Computed values

formula & system & functional & remark & reaction energy ΔE for V_O (charge 0) + ½N$_2$ → filled site (charge -1) with E$_F$ at the conduction band minimum (negative if favourable) [eV] & reaction energy ΔE for V_O (charge +2) + ½N$_2$ → filled site (charge -1) with E$_F$ at the conduction band minimum (negative if favourable) [eV] \\
\hline
nitrogen substituting for oxygen in amorphous indium gallium zinc oxide (In:Ga:Zn = 2:1:1) & 3-fold O site, pre-defect distances 1.83/1.88 Å to Ga and 2.12 Å to In & HISS & a learned potential made the glass; not checked against measurements, and a related check on crystals missed; one site in one model & -0.54 & -0.52 \\